DFT results

compound; space group; case; functional; remark; result
one tungsten atom incorporated on the aluminum sublattice of RuAl at 2.1 Å below the Al/Ru-terminated (110) face; -; -; rev-vdW-DF2; -; "z(W) − z(top atoms of clean surface) -2.04 Å; W offset from the lattice site 0.08 Å; shortest W–Ru distance 2.56 Å; shortest W–Al distance 2.99 Å; W Bader charge 0.82 e; largest shift in a host atom's position 0.07 Å"
non-crystalline InGaZnO4; -; O atom (neighbours Zn at 1.87 Å (which has 4 O), In at 2.07 Å (6 O), In at 2.18 Å (5 O), In at 2.60 Å (6 O)), quenched sample no. 2, free of defects, convolved with a 1 eV broadening function, energies calibrated on the observed peak of ZnO; LAK with a full core hole on r2SCAN geometries; "not checked against measurements; a learned potential made the glass"; "O K-edge XAS peak cross-section (1st of 3 peaks) 1.07 Mb; X-ray absorption cross-section σ at the 2nd of 3 O K-edge peaks 0.64 Mb; maximum cross-section of the 3rd of 3 peaks in the O K-edge absorption spectrum 0.71 Mb"
SiH3 adlayer on the Si-terminated C54 TiSi2(111) surface; -; 1.36 nm² surface supercell; r2SCAN+rVV10//rev-vdW-DF2; "not checked against measurements; the surface itself rearranges; at best metastable in rev-vdW-DF2"; E_form per adsorbate (mean, 8.8 nm⁻², reference states SiH4(g), H2(g)) -0.26 eV
single Si adatom on the W(110) surface; -; -; transition-state theory on RPBE with r2SCAN+rVV10's prefactor; the same calculation in r2SCAN+rVV10 missed its lab check on barriers; "k_hop per path along the easiest direction (T = 25 °C) 0.93 s⁻¹; k_hop per path along the easiest direction (T = 100 °C) 340 s⁻¹; k_hop per path along the easiest direction (T = 250 °C) 280000 s⁻¹; k_hop per path along the easiest direction (T = 400 °C) 1.2e+07 s⁻¹"
isolated neutral Li–Bi atom pair; -; lowest state found, referenced to the free atoms; scalar-relativistic ωB97M-V; "not checked against measurements; lacks spin-orbit coupling, which matters here"; "pair potential V(r) at r = 0.7 Å 163.2 eV; pair potential V(r) at r = 0.8 Å 102.8 eV; pair potential V(r) at r = 0.9 Å 65.76 eV; pair potential V(r) at r = 1 Å 42.86 eV; pair potential V(r) at r = 1.1 Å 28.51 eV; pair potential V(r) at r = 1.2 Å 19.30 eV"
H-occupied O vacancy in amorphous In-Zn oxide with In:Zn = 1:5; -; mean over sites, EF = Ec, versus ½O2 and ½H2; HISS; "a learned potential made the glass; not checked against measurements; some of its traps are shallow in r2SCAN, and may ionise in a larger cell"; energy of formation for charge state -1 4.53 eV
aluminum-doped TiO2 anatase (2 Al in place of titanium and 1 vacant oxygen site in 24 formula units); -; lowest in energy of the arrangements tried, relaxed to σij = 0, P2/m space group, ideal anatase frame with a ≤ b, one domain, fixed-strain response at 0 K; DFT (PBEsol); the same calculation in r2SCAN+rVV10 missed its lab check; "⟨εs⟩ 43.0; total (electronic + ionic) dielectric constant along a 45.3; static permittivity in the b direction 58.2; zero-frequency relative permittivity for E ∥ c 25.4"
CHCHCHCHCHCH on the (111) surface of copper; -; -; rev-vdW-DF2; -; "Bader net charge Q_ads -0.92 e; adsorbate-induced work function change, one adsorbate per 0.9 nm² -0.90 eV; largest harmonic frequency of the adsorbed species 3020 cm^-1"
hydroxylated α-Al2O3(0001) surface with 15.3 bridging OH groups per nm²; -; "C atom (in C9H24HfN3; bonded to 3 H and N; one of 3 alike) of the adsorbed product of the step O-H* + Hf(NEtMe)4 → O-Hf(NEtMe)3* + HNEtMe, coverage = 0.73/nm2"; r2SCAN ΔSCF on r2SCAN+rVV10 geometries; "not checked against measurements; the product may have lower forms"; "C 1s core-electron binding energy (CEBE) relative to that of C with 3 H and one N as bonded neighbors in the free TEMAH molecule -1.46 eV; initial-state C 1s binding energy shift with respect to C bound to 3 H and N in gaseous TEMAH -0.69 eV; final-state contribution to the C 1s core-level shift relative to C bonded to 3 H and N in gas-phase Hf(NEtMe)4 -0.77 eV"
diamond-cubic Ge; Fd-3m, No. 227; substitutional Zr impurity, charge state 0, optimized geometry with off-center Zr; HSE06 (partly with r2SCAN force constants) + T-matrix and Boltzmann transport; "the same calculation in r2SCAN missed its lab check; from a small supercell, whose images affect the defect strongly"; "defect density threshold for 10% suppression of κph at T = 300 K 4.7e+18 cm⁻³; defect density threshold for 50% suppression of κph at T = 300 K 8.1e+19 cm⁻³"
the reaction Ti(N(CH3)2)2(NH3)Cl* → Ti(N(CH3)2)2(NH2)Cl* + H* on N/Ti-terminated TiN(100); -; -; optB88-vdW//rev-vdW-DF2; the same calculation in rev-vdW-DF2 missed its lab check; Ea from the adsorbed reactant 0.62 eV
alpha-Ga2O3; -; B dopant on a Ga site, charge state 0, optimized geometry with off-center B, 1E20 defects/cc; PBEsol (partly with r2SCAN force constants) + T-matrix and Boltzmann transport; "the same calculation in r2SCAN missed its lab check; the change in the bonds probably reaches beyond the atoms calculated"; "κL (⊥ c, 300 K) 12.8 W/(m K); lattice thermal conductivity along the c axis at 300 K 13.1 W/(m K)"
Al7InN8; Cm, No. 8; Pb dopant on an In site, ordered alloy; hybrid DFT (HSE06); this method missed its lab check; "highest thermodynamically stable charge state 1 e; minimum stable charge state -1 e"
β-Si3N4; -; Ta in an interstitial position, charge -2, spin 1/2, about C1 symmetry, nucleus: Si with 4 N at 1.73 to 1.76 Å, 3.51 Å from the atom with the most spin; DD-PBE0 on HSE06 geometries; "a lower, rearranged state exists; the isotropic part lacks core polarization"; "isotropic hyperfine constant a(²⁹Si) -9.10 MHz; anisotropic HF interaction constant b for ²⁹Si (defined by A∥ = a + 2b) -0.30 MHz"
Σ51 (551)[1-10] symmetric tilt grain boundary in rock-salt HfN; -; -; DFT (PBEsol); "not checked against measurements; a lower structure may exist"; work of separation of the interface 3.77 J/m²
Al on free-standing pristine 1L 1H-WSe2 under +2% biaxial strain (tensile); -; -; r2SCAN+rVV10; this method missed its lab check; "E_bind at the most favourable binding site, free-atom reference, positive when bound 1.22 eV; energy relative to bulk Al at its deepest site 2.51 eV"